According to r2SCAN0, Sn3TiO8 (Immm, orthorhombic) (remark: doubtful: it includes the strain energy of another functional's geometry) has an energy of mixing from SnO2 and TiO2 in the P42/mnm structure of 23.75 meV/atom.
At the HSE06 level, Mg substituting for Sc in Sc4Rh7Ge6 (Im-3m) (1 in 8) shows a substitution energy of 1.53 eV.
According to GGA-PBEsol, Ti8Co3Ag (P4/mmm) has a density of states within about 0.4 eV of the Fermi level of 0.884 states/eV per atom, a spin polarisation near the Fermi level of 0.57 % and a largest spin moment on one atom of 0.377 μB.
According to r2SCAN+SOC, a Na dopant on a Nb site (site 1 of 3) in Nb7BaO9 (P4/mmm, tetragonal) (substituted fraction x = 1/14) has a density of states within about 0.4 eV of the Fermi level of 0.205 states/eV per atom.
According to r2SCAN+D3(BJ), Nb5TaC3Se6 (Cm, monoclinic) has a density of 7.391 g/cm³, a mean distance to the nearest neighbour of 2.383 Å, a lattice constant a of 5.753 Å, a lattice constant b of 9.966 Å, a lattice constant c of 9.256 Å and a β of the conventional cell of 102.0 °.
At the GGA-PBEsol level, a Nb dopant on a Ta site in In2TaTi3 (P4/mmm, tetragonal) (substituted fraction x = 1/4) shows a substitution energy of -0.08 eV.
At the GGA-PBEsol level, the neutral La vacancy (site 1 of 2) in Pd2La2PAsO2 (P4mm, tetragonal) (relative to the pure elements, supercell of 32 atoms) shows a formation energy of 6.93 eV.
According to HSE06, Ti2GeO6 (C2/c, monoclinic) (remark: doubtful: it includes the strain energy of another functional's geometry) has a formation energy of -2.66 eV per atom.
According to HSE06, the neutral Pt vacancy (site 3 of 4) in Pt9NbZr2 (P4/mmm, tetragonal) (24-atom supercell) (remark: doubtful: the average over energy may be far from the value at the Fermi level itself, and can even change the other way) has a density of states within about 0.4 eV of the Fermi level of 0.412 states/eV per atom.
At the r2SCANh level, Zn4Mg2SeS4Te (Cm, monoclinic) shows a theoretical band gap of 2.22 eV.
According to GGA-PBEsol, a Si dopant on a Li site (site 3 of 3) in TaLi7O6 (R3, rhombohedral) (3.57% Si-doped) (remark: doubtful: two programs disagree under PBEsol) has a largest spin moment on one atom of 0.316 μB.
At the HSE06 level, a Cl dopant on a Se site in Sc5PSe4 (I4/m, tetragonal) (substituted fraction x = 1/12) shows a density of states within about 0.4 eV of the Fermi level of 0.311 states/eV per atom.
At the r²SCAN level, wurtzite-stannite HgCu2SiS4 shows a volume of 19.2 Å³ per atom.
At the DSH level, the neutral Y vacancy (site 1 of 4) in AlScY6N8 (P2/m, monoclinic) (32-atom supercell) (remark: doubtful) shows a net spin moment of the cell of 3 μB.
At the revTPSS level, Cr2B (Fddd, orthorhombic) shows a density of states within about 0.4 eV of the Fermi level of 0.806 states/eV per atom.
At the r2SCAN+D3(BJ) level, the neutral Cs vacancy in HgSnCs2Br6 (Fm-3m, cubic) (relative to the pure elements, supercell of 40 atoms) (remark: doubtful) shows a formation energy of 4.04 eV.
At the LDA level, a (10-10) slab of Sc2C (P-3m1, trigonal) (14.2-Å-thick slab) shows a theoretical band gap of 0.00 eV.
At the GGA-PBEsol level, a Cu dopant on a Fe site (14-fold site) in Al3Fe4V (P4/mmm, tetragonal) (substituted fraction x = 1/16) (remark: doubtful) shows a net spin moment of the cell of 4.513 μB.
At the AM05 level, the neutral F vacancy in ZnMnBaF6 (P312, trigonal) (27-atom supercell) shows a net spin moment of the cell of 14 μB and a largest spin moment on one atom of 4.598 μB.
At the r²SCAN level, PdTiPt2SiGe (P4mm, tetragonal) shows a lattice constant a of 3.841 Å, a lattice constant c of 6.364 Å, a density of 11.41 g/cm³, a mean distance to the nearest neighbour of 2.464 Å, a mean distance from Pd to its nearest neighbour of 2.387 Å and a mean distance from Ti to its nearest neighbour of 2.499 Å.
According to GGA-PBEsol, the neutral Ir vacancy in Ir2Ru4MoW (Amm2, orthorhombic) (relative to the pure elements, supercell of 32 atoms) has a formation energy of 3.80 eV.
At the SG4 level, the neutral Se vacancy (next to 1 Cd and 3 Zn) in Zn3Cd2SSe4 (C2, monoclinic) (relative to the pure elements, supercell of 40 atoms) (remark: doubtful: it includes the strain energy of another functional's geometry) shows a formation energy of 3.20 eV.
According to HISS, a (110) slab of Sc6S5 (C2/m, monoclinic) (10.3-Å-thick slab) has a work function of 2.88 eV.
According to GGA-PBEsol, S substituting for P in Pd5ZnP (P4/mmm) (1 in 4) has a density of states within about 0.4 eV of the Fermi level of 0.414 states/eV per atom.
According to rigid-ion Morse (force field), BaSrSn3O8 (Cm) has a volume of 15.8 Å³ per atom.
According to r²SCAN, AlAu6Pd2 (C2/m, monoclinic) has a bulk modulus of 156 GPa.
At the r²SCAN level, Sb substituting for Te (8-fold site) in Tl4PbTe3 (I4/mcm) (1 in 12) shows a lattice constant a of 8.951 Å, a lattice constant c of 13.18 Å, a mean distance from the doped site to its 8 nearest neighbours of 3.294 Å and a change in volume per atom of -1.164 %.
According to SevenNet-0 (machine-learned potential), the (100) surface of InGa2AlO6 (C2/c) (9.3 Å film) has a surface energy of 0.88 J/m².
According to GGA-PBEsol, NiCo4 (I4/m, tetragonal) has a net magnetic moment of 1.41 μB per atom.
At the rVV10 level, NiCoPd2Sb8 (P-1, triclinic) shows a formation energy of -0.17 eV per atom.
According to BEEF-vdW, a (001) slab of Cr2FeS4 (C2/m, monoclinic) (15.3-Å-thick slab) has a theoretical band gap of 0.00 eV.
At the GGA-PBEsol level, a (10-10) slab of Pt3GeBi5 (P31m, trigonal) (11.4-Å-thick slab) shows a work function of 4.26 eV.